Relaxed structures from a DFT study of these cases:
- the Mn-O pair (Mn on Al's site and O off-centre on a vacant Ni site) in NiAl (Pm-3m); CsCl type structure, 108-site supercell
- Mn on Al's site in NiAl (Pm-3m); CsCl type structure, 108-site supercell
- O off-centre on a vacant Ni site in NiAl (Pm-3m); CsCl type structure, 108-site supercell

They can include metastable forms, forms that only their symmetry keeps from distorting, and reference structures, such as a clean host or a free molecule. Many lattices were held, and may come from another functional. Learned potentials proposed many of the starting structures, and made any amorphous part.

A supercell with Mn in place of Al and O in place of Ni (53 Al, 1 Mn, 53 Ni and 1 O atoms, net moment 4.6 μB), relaxed in r2SCAN:
108
Lattice="8.5863 0 8.5863 0 8.5863 8.5863 -8.5863 0 8.5863" pbc="T T T"
Ni -2.874 0.001 2.878
Al -1.427 1.441 4.286
Al 1.431 1.429 4.295
Ni 2.865 0.002 5.7
Ni -0.008 2.861 5.728
Mn -4.311 1.413 7.119
Al 1.434 1.424 7.15
Al 4.288 1.426 7.148
Al -1.419 4.305 7.148
Al -1.446 1.427 7.159
Al 1.427 4.283 7.158
Ni -0.003 0.001 8.584
Ni 2.866 0.004 8.611
Ni -2.846 2.878 8.586
Ni -0.005 2.857 8.577
Ni 2.86 2.863 8.584
Ni 0.014 5.739 8.577
Ni -5.715 0.009 8.878
Al -1.425 1.428 10.017
Al 1.428 1.434 10.013
Al 4.299 1.436 10.017
Al 7.148 1.43 10.015
Al -7.189 1.455 10.046
Al -4.258 1.466 10.029
Al -4.296 4.299 10.017
Al -1.426 4.298 10.013
Al 1.432 4.286 10.014
Al 4.292 4.286 10.015
Al 1.406 7.13 10.042
Al -1.438 7.156 10.014
Ni -5.721 0.003 11.436
Ni 2.866 0.004 11.431
Ni -0.001 2.861 11.443
Ni 5.724 2.862 11.445
Ni -2.863 5.724 11.443
Ni -5.727 2.877 11.454
Ni -2.854 2.871 11.452
Ni 2.863 2.851 11.465
Ni 8.577 2.866 11.453
Ni -5.726 5.734 11.464
Ni -0.003 5.721 11.452
Ni 2.86 5.706 11.455
Ni 5.728 5.715 11.453
Ni -0.018 8.584 11.455
Al -4.292 1.432 12.878
Al -1.438 1.443 12.87
Al 1.449 1.41 12.883
Al 4.276 1.414 12.914
Al -7.169 4.286 12.871
Al -4.281 4.286 12.87
Al -1.43 4.294 12.887
Al 1.413 4.302 12.867
Al 4.303 4.298 12.872
Al 7.162 4.299 12.88
Al -1.423 7.137 12.867
Al -4.314 7.173 12.883
Al 1.434 7.158 12.881
Al 4.291 7.155 12.881
Ni -0.081 0.001 14.298
Ni 0.029 2.83 14.311
Ni -5.729 2.877 14.306
Ni -2.856 2.868 14.309
Ni 2.833 2.946 14.283
Ni 5.734 2.872 14.294
Ni -5.723 5.643 14.298
Ni 0 5.724 14.312
Ni 2.861 5.708 14.309
Ni 5.723 5.717 14.314
Ni -2.894 5.753 14.311
Ni -2.778 8.557 14.283
Ni -0.016 8.585 14.309
O -5.797 8.514 15.502
Al -1.44 1.434 15.743
Al 1.493 1.377 15.691
Al -4.291 4.284 15.743
Al -1.431 4.293 15.733
Al 1.424 4.303 15.746
Al 4.289 4.278 15.745
Al -1.421 7.148 15.746
Al -7.139 7.172 15.705
Al -4.347 7.218 15.691
Al 1.439 7.164 15.737
Al 4.286 7.158 15.736
Al 7.145 7.151 15.745
Ni -0.009 0.003 17.154
Ni 0.011 2.845 17.153
Ni -2.86 2.865 17.163
Ni 2.827 2.874 17.18
Ni -5.721 5.715 17.154
Ni -2.879 5.735 17.153
Ni 0.002 5.726 17.166
Ni 2.863 5.722 17.171
Ni 5.719 5.72 17.163
Ni -2.85 8.551 17.18
Ni 5.725 8.585 17.171
Al -1.432 4.292 18.591
Al 1.426 4.301 18.605
Al -4.269 7.121 18.633
Al -1.424 7.15 18.605
Al 1.43 7.154 18.598
Al 4.297 7.152 18.599
Ni 0 5.724 20.025
Ni -2.847 8.584 20.04
Ni 0.01 8.585 20.05
Al -1.438 7.142 21.457
Al 1.45 7.174 21.47
Ni 0.034 5.758 22.889
Ni -2.847 8.582 22.892

A supercell with Mn in place of Al and O in place of Ni (53 Al, 1 Mn, 53 Ni and 1 O atoms, net moment 4.6 μB), relaxed in r2SCAN:
108
Lattice="8.5863 0 8.5863 0 8.5863 8.5863 -8.5863 0 8.5863" pbc="T T T"
Al -1.424 1.436 4.285
Al 1.434 1.425 4.3
Ni 0.001 2.866 5.724
Mn -4.321 1.393 7.117
Al 1.431 1.424 7.148
Al -1.447 1.431 7.156
Al 4.29 1.428 7.152
Al -1.427 4.293 7.152
Al 1.428 4.284 7.159
Ni -8.565 -0.001 8.582
Ni 0.001 0 8.591
Ni 5.717 0 8.601
Ni -2.846 2.873 8.597
Ni 0.002 2.857 8.582
Ni 2.864 2.862 8.587
Ni 5.72 2.868 8.592
Ni -2.872 5.713 8.588
Ni 0.015 5.732 8.573
Al -7.164 1.437 10.029
Al -4.291 1.438 10
Al -1.427 1.428 10.017
Al 1.428 1.435 10.008
Al 4.302 1.443 10.015
Al 7.157 1.429 10.019
Al -4.303 4.296 10.021
Al -1.421 4.293 10.017
Al 1.438 4.289 10.014
Al 4.286 4.292 10.016
Al 1.419 7.142 10.031
Al -1.432 7.155 10.016
Ni -2.872 0.001 11.432
Ni 2.871 0.002 11.378
Ni -5.725 2.863 11.446
Ni -2.872 2.864 11.437
Ni 5.732 2.865 11.447
Ni -2.857 5.721 11.445
Ni 0.002 5.722 11.446
Ni 2.861 5.721 11.445
Ni 5.72 5.719 11.443
Ni 0.001 8.585 11.443
Ni 0.029 0.001 11.459
Ni 5.71 -0.001 11.456
Ni 0.015 2.849 11.456
Ni 2.862 2.833 11.475
Ni -8.58 2.863 11.451
Ni -5.723 5.76 11.485
Al -4.296 1.429 12.877
Al 1.476 1.39 12.923
Al 4.292 1.417 12.912
Al -1.457 1.459 12.851
Al -7.157 4.286 12.877
Al -4.285 4.288 12.868
Al -1.432 4.292 12.879
Al 1.419 4.306 12.866
Al 4.301 4.3 12.865
Al 7.163 4.297 12.878
Al -1.422 7.143 12.868
Al -4.297 7.175 12.899
Al 1.433 7.16 12.885
Al 4.291 7.156 12.88
Ni -0.285 0.001 14.311
O 1.695 0.003 14.313
Ni -5.725 2.879 14.309
Ni -2.869 2.877 14.311
Ni 0.022 2.858 14.31
Ni 5.73 2.872 14.294
Ni 2.843 2.957 14.289
Ni -8.557 5.734 14.311
Ni -5.715 5.653 14.313
Ni -2.876 5.731 14.31
Ni 0.001 5.719 14.309
Ni 2.859 5.708 14.308
Ni 5.715 5.708 14.311
Ni -2.817 8.563 14.287
Ni -0.03 8.585 14.309
Ni 2.88 8.582 14.307
Al 1.491 1.393 15.704
Al -1.429 4.295 15.74
Al 1.423 4.305 15.747
Al 4.295 4.276 15.748
Al -1.424 7.147 15.747
Al -7.11 7.198 15.701
Al -4.295 7.188 15.727
Al 1.434 7.162 15.735
Al 4.29 7.153 15.739
Al -1.454 1.459 15.77
Al -4.285 4.291 15.753
Al 7.129 7.127 15.769
Ni -5.724 5.75 17.144
Ni 0.013 2.854 17.165
Ni 2.843 2.859 17.17
Ni -2.854 5.722 17.176
Ni 0.006 5.726 17.173
Ni 2.862 5.721 17.173
Ni -2.856 8.569 17.183
Ni 2.862 8.584 17.19
Ni -5.744 8.564 17.267
Al -1.42 4.294 18.605
Al 1.436 4.3 18.611
Al -4.285 7.141 18.61
Al 4.301 7.144 18.598
Al -1.424 7.154 18.608
Al 1.429 7.153 18.597
Ni 0.018 5.737 20.048
Ni -5.727 8.584 20.019
Al -1.456 7.128 21.439
Al 1.477 7.2 21.511
Ni -2.85 8.585 22.895

A supercell with Mn in place of Al and O in place of Ni (53 Al, 1 Mn, 53 Ni and 1 O atoms, net moment 4.5 μB), relaxed in r2SCAN:
108
Lattice="8.5863 0 8.5863 0 8.5863 8.5863 -8.5863 0 8.5863" pbc="T T T"
Al -1.428 1.432 4.291
Al 1.432 1.431 4.297
Ni -0.004 2.859 5.702
Al -1.422 4.29 7.15
Mn -4.293 1.429 7.157
Al -1.444 1.439 7.152
Al 1.421 1.436 7.15
Al 4.286 1.424 7.159
Al 1.427 4.284 7.15
Ni 2.862 0 8.58
Ni 5.737 0.011 8.57
Ni -2.848 2.883 8.601
Ni -0.003 2.862 8.612
Ni 2.867 2.86 8.583
Ni 0.001 5.726 8.583
Al -7.128 1.401 10.047
Al -4.29 1.433 9.998
Al -1.433 1.427 10.017
Al 1.435 1.427 10.011
Al 4.29 1.433 10.018
Al 7.126 1.403 10.042
Al -4.291 4.297 10.018
Al -1.433 4.302 10.016
Al 1.436 4.295 10.011
Al 4.29 4.289 10.014
Al 1.425 7.149 10.018
Al -1.431 7.153 10.014
Ni -2.863 0 11.441
Ni 2.862 0 11.442
Ni -0.001 2.864 11.43
Ni -2.864 5.726 11.441
Ni 2.861 5.727 11.44
Ni 0 0.009 11.465
Ni -5.705 2.862 11.455
Ni -2.853 2.864 11.462
Ni 2.852 2.861 11.465
Ni 5.705 2.861 11.458
Ni -5.717 5.731 11.456
Ni -0.001 5.715 11.462
Ni 5.719 5.729 11.453
Ni -2.87 8.582 11.453
Ni -0.001 8.57 11.455
Ni 2.87 8.58 11.454
Al -4.295 1.418 12.87
Al 4.297 1.416 12.889
Al -1.413 1.45 12.885
Al 1.408 1.451 12.883
Al -7.153 4.289 12.884
Al -4.296 4.304 12.874
Al -1.413 4.274 12.887
Al 1.408 4.279 12.882
Al 4.296 4.311 12.867
Al 7.161 4.295 12.877
Al -4.293 7.154 12.886
Al -1.441 7.157 12.867
Al 1.442 7.162 12.873
Al 4.295 7.157 12.888
Ni -2.825 0.029 14.311
Ni 2.81 0.011 14.296
Ni -5.702 2.86 14.311
Ni -2.933 2.861 14.306
Ni 2.919 2.884 14.28
Ni 5.723 2.883 14.29
Ni -5.72 5.726 14.312
Ni -2.831 5.695 14.312
Ni 2.83 5.699 14.309
Ni 5.722 5.724 14.31
Ni -0.002 5.799 14.305
Ni -2.846 8.569 14.297
Ni -0.007 8.569 14.311
Ni 2.864 8.583 14.311
O 0.01 2.857 15.48
Al -1.381 1.474 15.699
Al 1.407 1.47 15.703
Al -1.388 4.249 15.699
Al -4.3 4.3 15.746
Al 1.386 4.254 15.696
Al 4.299 4.282 15.746
Al -7.154 7.141 15.746
Al 7.15 7.146 15.746
Al -4.293 7.172 15.734
Al -1.434 7.16 15.748
Al 1.435 7.166 15.745
Al 4.294 7.153 15.732
Ni 0 0.003 17.15
Ni -2.854 2.861 17.147
Ni 2.836 2.884 17.171
Ni -5.723 5.723 17.168
Ni -2.853 5.714 17.159
Ni 0.001 5.718 17.15
Ni 2.851 5.717 17.155
Ni 5.723 5.723 17.164
Ni -5.752 8.576 17.175
Ni -2.845 8.57 17.186
Ni -0.003 8.584 17.171
Ni 0.003 2.863 17.464
Al -1.461 4.319 18.629
Al 1.458 4.327 18.634
Al -4.292 7.152 18.598
Al -1.426 7.154 18.606
Al 1.43 7.159 18.601
Al 4.293 7.157 18.592
Ni 0.002 2.861 20.024
Ni 0.001 5.738 20.042
Al 1.44 7.146 21.455
Al -1.443 7.15 21.458
Ni 0.001 5.74 22.896
Ni 0.001 8.509 22.891
